Simulation summary

Within r2SCAN-D4//ωB97X-D3(BJ), gaseous Mg(OH)(OtBu) (name: (tert-butoxo)(hydroxo)magnesium) (remark: not checked against measurements) is found to have a vertical ionization energy of 8.74 eV, an adiabatic ionization energy of 8.48 eV, an adiabatic electron affinity of 0.55 eV and an anion vertical detachment energy of 1.31 eV.
Si–Si scission by HF₂⁻(aq) at Si(OH)F-Si in a Si(100) cluster model (edge site, H-terminated Si10 cage) (3 further explicit waters, etchant at 1 mol/L, associative path) was studied in r2SCAN-D4/SMD//B3LYP-D4 (remark: this method missed its lab check), where its Gibbs energy barrier at 25 °C (largest rise from the reactants or any minimum reached first) equals 27.8 kJ/mol and its log10 of the Eyring rate per bond in s⁻¹ (25 °C, 1 mol/L of etchant) equals 7.9.
O vacancy with added S near the amorphous Al₂O₃/amorphous InGaZnO₄ interface (0.4 Å into the amorphous Al2O3 from interface 2) was studied in HISS (remark: one site in one model; a metastable level in HSE06; the defect moves or rebonds away from this site; includes a wider rearrangement of the stack; the same calculation in HSE06 missed its lab check), where its transition level above valence band of amorphous InGaZnO4 (+3/+2) equals 1.10 eV.
O3 adsorbed on diamond(100)-(2×1), with one H on each dimer atom (coverage 0.99 per nm², intact) was studied in r2SCAN+rVV10 (remark: the gap nearly closes, so it's sensitive to the cell and method), where its deformation energy of the surface equals 0.01 eV, its deformation energy of the adsorbate equals 0.03 eV, its interaction energy of the deformed adsorbate and surface equals -0.47 eV, its nonlocal dispersion term of the adsorption energy equals -0.13 eV, its zero-point energy change on adsorption equals 0.01 eV and its highest harmonic wavenumber of the adsorbate equals 1128 cm-1.
the wet-etch step in which NH₃ in water breaks the Al-N bond of the AlN cluster model Al(OH)₂(H₂O)-NHAl(OH)₂(H₂O) (3 further explicit waters, etchant at 1 mol/L, a path on which the metal first binds the new group) was studied in ωB97M-V/SMD//B3LYP-D4 (remark: this method missed its lab check; includes the metal's uptake of water; the metal may hold too few waters; forms with a further bridge, which can be much lower, were left out), where its Gibbs energy of the reactant complex relative to the separated reactants (25 °C) equals -21.2 kJ/mol, its Gibbs energy of the first transition state relative to the separated reactants (Al-N forms, 25 °C) equals 18.9 kJ/mol, its Gibbs energy of the intermediate relative to the separated reactants (with the bond whole and a new group other than water on the metal, 25 °C) equals -6.2 kJ/mol, its Gibbs energy of the second transition state relative to the separated reactants (Al-N breaks, 25 °C) equals 44.8 kJ/mol and its Gibbs energy of the product complex relative to the separated reactants (25 °C) equals -33.9 kJ/mol.
Within LAK + Landauer transport, Mo substituting for Si at the Σ11 (113)[11̄0] symmetric tilt grain boundary in fluorite CoSi₂ (1.07 solute atoms per nm²) (remark: the same calculation in r2SCAN missed its lab check on pure metals' clean boundaries; may not be converged) is found to have a specific resistance added to the clean boundary's of 0.78 fΩ m², a specific resistance of 2.84 fΩ m², a mean electron reflection probability of 69.3 % and a Landauer conductance per area of 0.2438 ×10¹⁵ S/m².
the gas-phase reaction InCl2(NHMe) → InHCl2 + HN=CH2 was studied in PBE0-D3(BJ) (remark: not checked against measurements), where its reaction enthalpy at 298 K equals 116.1 kJ/mol and its reaction entropy at 298 K and 1 bar equals 151 J/(mol K).
Within harmonic transition-state theory on rev-vdW-DF2, the reaction Co(PF3)* → Co* + PF3* on Co/Si-terminated CoSi(100) precovered with 15.4 Si per nm² (1.17 nm² cell) (remark: this method missed its lab check on clean surfaces' barriers; the surface itself rearranges; the layer rearranges into a higher form than its reference, and a lower one may exist; the barrier may be too high, as the path starts above the reactants' lowest state) is found to have a log10 of the forward rate constant in s⁻¹ (200 °C) of 3.5, a log10 of the forward rate constant in s⁻¹ (300 °C) of 5.2, a log10 of the forward rate constant in s⁻¹ (400 °C) of 6.4 and a log10 of the backward rate constant in s⁻¹ (300 °C, per site at unit coverages) of 9.9.
cubic Mo₃Al in #223 (0.2 at.% excess Mo) was studied in RPBE + transition-state theory with r2SCAN vibrations (remark: the same calculation in r2SCAN missed its lab check on diffusion in compounds; a lower path may exist), where its Arrhenius activation energy at 300 °C of the net-transport (not tracer) diffusivity of Mo equals 4.69 eV, its log10 of the net-transport (not tracer) diffusivity of Mo in cm²/s at 100 °C equals -63.3, its log10 of the net-transport (not tracer) diffusivity of Mo in cm²/s at 300 °C equals -41.2 and its log10 of the net-transport (not tracer) diffusivity of Mo in cm²/s at 400 °C equals -35.1.
Within HSE06-D3(BJ)//r2SCAN+rVV10, MoCl5 adsorbed on a full inhibitor layer of ethanol (bound by EtOH + OH* → C2H5O* + H2O; 3.4 per nm²), less one molecule per cell, on amorphous MoO₃ with 4.1 × 10¹⁴ OH/cm² (model of Mo native oxide) (1.46 nm² cell) (remark: not checked against measurements; one patch of a glass that a learned potential made) is found to have a molecular adsorption energy (negative if bound) of -1.33 eV.
Within detailed balance with unit sticking on rev-vdW-DF2, SiCl₂ adsorbed on the (010) surface of ScSi with mixed Sc/Si termination (lattice parameters c < a < b) (remark: this method missed its lab check on binding energies) is found to have a log10 of the desorption rate constant in s⁻¹ (200 °C) of -17.0, a log10 of the desorption rate constant in s⁻¹ (300 °C) of -11.2 and a log10 of the desorption rate constant in s⁻¹ (400 °C) of -7.1.
Within ωB97M-V/SMD//B3LYP-D4, hydrolytic cleavage of the zirconium–oxygen bond of the ZrO₂ model compound Zr(OH)₃-OZr(OH)₃ by H₃O⁺ in aqueous acid (3 further explicit waters, etchant at 1 mol/L, hydrolysis) (remark: this method missed its lab check; includes the metal's uptake of water; the metal may hold too few waters; forms with a further bridge, which can be much lower, were left out) is found to have a Gibbs energy of the reactant complex relative to the separated reactants (25 °C) of -83.7 kJ/mol, a Gibbs energy of the transition state relative to the separated reactants (Zr-O breaks, 25 °C) of -25.6 kJ/mol and a Gibbs energy of the product complex relative to the separated reactants (25 °C) of -72.0 kJ/mol.
a neutral Tc atom interacting with a neutral Hg atom in vacuum (lowest electronic state found, spin-unrestricted) was studied in scalar-relativistic r2SCAN, where its expectation value of S² (0.4 Å apart) equals 3.76, its expectation value of S² (0.45 Å apart) equals 4.57, its expectation value of S² (0.5 Å apart) equals 0.75, its expectation value of S² (0.6 Å apart) equals 0.77, its expectation value of S² (0.7 Å apart) equals 0.77 and its expectation value of S² (0.8 Å apart) equals 3.76.
Within optB88-vdW//r2SCAN+rVV10, the reaction O-[C3H9Si]* + MoCl5 → O-MoCl4* + [C3H9Si]Cl at a full inhibitor layer of (dimethylamino)trimethylsilane (bound by SiMe3(NMe2) + H* → SiC3H9* + C2H7N; 3.9 per nm²) on amorphous Ta₂O₅ with 4.7×10¹⁴ OH/cm² (1.27 nm² cell) (remark: not checked against measurements; a higher saddle may lie on the way; an unconfirmed saddle; one patch of a glass that a learned potential made; other bonds change too; the slab has a lower form) is found to have a transition-state energy (relative to the separated reactants) of 2.21 eV and an activation barrier (from the adsorbed state) of 2.92 eV.
Within ωB97M-V//PBE0-D3(BJ), the gas-phase reaction NbCl5(C2H4) → NbCl5 + C2H4 (remark: not checked against measurements) is found to have a bond dissociation enthalpy at 298 K of 25.1 kJ/mol, a Gibbs energy of reaction at 298 K and 1 bar of -18 kJ/mol, a Gibbs energy of reaction at 500 K and 1 bar of -46 kJ/mol and a Gibbs energy of reaction at 700 K and 1 bar of -74 kJ/mol.
Within PBE0-D3(BJ), the gas-phase reaction GeMe3(OiPr) → GeHMe3 + Me2CO (remark: not checked against measurements) is found to have an activation enthalpy at 298 K (one step) of 237.8 kJ/mol and an activation entropy at 298 K and 1 bar (one step) of -14 J/(mol K).
The initial uptake of bis(ethylcyclopentadienyl)ruthenium after the inhibitor acetic acid (100 Pa; a layer with a one-molecule gap in each cell wherever it stays) on bare Ru(0001) versus amorphous TiO2 with 4.1 OH per nm² (precursor at 10 Pa) was studied in transition-state theory on rev-vdW-DF2//r2SCAN+rVV10 (no better than guessing on published processes) (remark: this method missed its lab check on sticking probabilities; first steps on ideal surfaces, not a film's selectivity; one patch of a glass that a learned potential made; this approach missed its lab check on selectivity; uptake on Ru(0001) is rough; uptake on TiO2 is rough), where its log10 of the uptake rate on Ru(0001) over that on TiO2 (150 °C) equals 7.6, its log10 of the uptake rate on Ru(0001) over that on TiO2 (250 °C) equals 6.6 and its log10 of the uptake rate on Ru(0001) over that on TiO2 (350 °C) equals 5.3.
the gas-phase dissociative electron attachment e⁻ + ZnH(OMe) → Zn(OMe)⁻ + H was studied in r2SCAN-D4//ωB97X-D3(BJ) (remark: not checked against measurements), where its thermochemical threshold energy at 0 K equals 1.77 eV.
the reaction of [Co(H₂O)₆]²⁺ with C₂H₇NO in water to give [Co(C₂H₇NO)(H₂O)₄]²⁺ and 2 H₂O (ligand, in any protonation state: ethanolamine) was studied in PBE0-D3(BJ)/SMD//B3LYP-D4 with 12 explicit outer waters (remark: the same calculation in ωB97M-V/SMD missed its lab check; the method's mean absolute error on like measurements is 2.2 log units), where its log10 of the binding constant at 25 °C equals 4.9.
Within transition-state theory on optB88-vdW//r2SCAN+rVV10, the reaction [C4H7O]* + HfI4 → I* + [C4H7O]HfI3* at a full inhibitor layer of butanal (bound by butanal → C4H7O* + ½ H2; 4.0 per nm²) on clean (110) facet of W (1.48 nm² cell, gas at 10 Pa) (remark: not checked against measurements; a product has no bond to the surface, and might desorb; from a constrained structure, not a true saddle; the product can fall back, so it assumes a further step that takes 1 s; the top may be a constrained point on the way into the layer; with estimated vibrations) is found to have a log10 of the net rate per site in s⁻¹, ignoring competing reactions (150 °C) of -3.7, a log10 of the net rate per site in s⁻¹, ignoring competing reactions (250 °C) of -5.8 and a log10 of the net rate per site in s⁻¹, ignoring competing reactions (350 °C) of -7.1.
Within ωB97M-V//ωB97X-D3(BJ), the gas-phase silylation Pt(CH3)3Cp + Si2H6 → Pt(SiH3)(CH3)2Cp + SiH3CH3 is found to have a Eckart tunneling factor at the highest transition state (100 °C) of 1, a Eckart tunneling factor at the highest transition state (200 °C) of 1, a Eckart tunneling factor at the highest transition state (300 °C) of 1 and a Eckart tunneling factor at the highest transition state (400 °C) of 1.
Tricarbonyl(trimethylenemethane)ruthenium adsorbed on a full inhibitor layer of (dimethylamino)trimethylsilane (bound by SiMe3(NMe2) + H* → SiC3H9* + C2H7N; 2.8 per nm²), less one molecule per cell, on amorphous SiO2 with 4.1 OH per nm² (1.45 nm² cell) was studied in transition-state theory on optB88-vdW//r2SCAN+rVV10 (remark: not checked against measurements; one patch of a glass that a learned potential made; the slab has a lower form; with estimated vibrations), where its Arrhenius activation energy of molecular desorption (250 °C) equals 0.73 eV, its log10 of the rate constant of molecular desorption in s⁻¹ (150 °C) equals 8.8, its log10 of the rate constant of molecular desorption in s⁻¹ (250 °C) equals 10.5 and its log10 of the rate constant of molecular desorption in s⁻¹ (350 °C) equals 11.6.
the gas-phase dissociation Al(vinyl)Cl2⁺ → Al(vinyl)Cl + Cl⁺ was studied in ωB97M-V//ωB97X-D3(BJ) (remark: not checked against measurements), where its dissociation energy at 0 K equals 8.40 eV.
Within LAK on r2SCAN geometries, an In atom (neighbours O at 2.05, 2.06, 2.06 and 2.07 Å; H at 1.98 Å; nearest metal Zn at 2.98 Å; 1.98 Å from the defect) at interstitial H (charge 0; as H on metal; nearest metals Zn at 1.6 Å, In at 2.0 Å, Zn at 2.5 Å, Zn at 2.7 Å and Ga at 3.0 Å) in amorphous InGaZnO₄ (remark: a learned potential made the glass; the structure isn't a minimum in HSE06; the isotropic part lacks core polarization; this form is never the stable one in HSE06) is found to have an isotropic ¹¹⁵In hyperfine coupling of -188 MHz, a principal ¹¹⁵In hyperfine value (smallest in size) of -169 MHz, a principal ¹¹⁵In hyperfine value (middle in size) of -192 MHz and a principal ¹¹⁵In hyperfine value (largest in size) of -205 MHz.
the reaction NiO(dmap)* → NiO* + dmap* on Ni(111) (dmap: 1-dimethylamino-2-propoxide) was studied in r2SCAN+rVV10//rev-vdW-DF2 (remark: the same calculation in rev-vdW-DF2 missed its lab check; the saddle has no imaginary mode on a rigid slab; DFT didn't follow the whole path), where its activation barrier from the adsorbed reactant equals 1.17 eV.
Within harmonic transition-state theory on optB88-vdW//rev-vdW-DF2, the elementary step AlH(CH₃)Cl* → Al(CH₃)Cl* + H* at the Al/Ir-terminated (110) surface of IrAl (remark: the same calculation in rev-vdW-DF2 missed its lab check on barriers; a bond is so stretched that an adsorbate may be little more than its pieces; no saddle was found on the path) is found to have a log10 of the forward rate constant in s⁻¹ (200 °C) of 11.2, a log10 of the forward rate constant in s⁻¹ (300 °C) of 11.7 and a log10 of the forward rate constant in s⁻¹ (400 °C) of 12.0.
Within GGA-PBEsol, orthorhombic TiNi₂Cu in #59 (r2SCAN structure, axes a < c < b) is found to have a ballistic conductance per area (across the (001) plane) of 0.440 ×10¹⁵ S/m², a ballistic conductance per area (across the (100) plane) of 0.789 ×10¹⁵ S/m², a ballistic conductance per area (across the (010) plane) of 0.746 ×10¹⁵ S/m², a ballistic conductance per area (across the (110) plane) of 0.720 ×10¹⁵ S/m², a ballistic conductance per area (across the (101) plane) of 0.637 ×10¹⁵ S/m² and a ballistic conductance per area (across the (011) plane) of 0.564 ×10¹⁵ S/m².
Within HSE06 on r2SCAN geometries, the perfect screw dislocation in InP in F-43m (Burgers vector 1/2⟨110⟩, line along ⟨110⟩, core structure: shuffle set, in the middle of a six-membered ring, dipole array with cores 20 Å apart) (remark: the same calculation in r2SCAN missed its lab check) is found to have a core energy above that of the lowest structure in r2SCAN of 0.017 eV/Å.
Within a collision-limit estimate on PBE0-D3(BJ), the gas-phase reaction [PbCl2]2 → 2 PbCl2 (remark: not checked against measurements) is found to have a log10 of an upper bound on the high-pressure rate constant in s⁻¹ (200 °C) of 4.4, a log10 of an upper bound on the high-pressure rate constant in s⁻¹ (300 °C) of 6.8 and a log10 of an upper bound on the high-pressure rate constant in s⁻¹ (400 °C) of 8.6.
Within r2SCAN+rVV10, the reaction Cl* + H* → HCl(g) (recombinative desorption) at two neighbouring top atoms (Ge-Cl and Ge-H) on Si(111) surface with all other surface sites capped by H (1.15 nm² cell) (remark: the saddle may be that of another motion) is found to have a zero-point correction to the activation barrier of -0.04 eV.
atomic F adsorbed on hydroxylated monoclinic ZrO2(-111), with 2.3 terminal OH, 2.3 bridging OH and 2.3 H2O per nm² (coverage 0.75 per nm²) was studied in r2SCAN+rVV10, where its deformation energy of the surface equals 1.78 eV, its interaction energy of the deformed adsorbate and surface equals -4.48 eV, its nonlocal dispersion term of the adsorption energy equals -0.09 eV, its zero-point energy change on adsorption equals 0.05 eV and its highest harmonic wavenumber of the adsorbate equals 495 cm-1.
Within rev-vdW-DF2//r2SCAN+rVV10, the reaction O-H* + SiMe3(NMe2) → O-SiMe3* + HNMe2 (first ligand exchange) on hydroxylated monoclinic HfO2(-111), with 2.3 terminal OH, 2.3 bridging OH and 2.3 H2O per nm² (1.31 nm² cell) (remark: r2SCAN+rVV10 missed its lab check on barriers; a higher saddle may lie on the way; a lower path may exist) is found to have an activation barrier (from the adsorbed state) of 0.53 eV and a transition-state energy (relative to the separated reactants) of -0.17 eV.